Task: estimate the rVV10 result for Hg3Sb2S2Cl8 (C2/m, monoclinic).
Answer: formation energy -0.81 eV atom⁻¹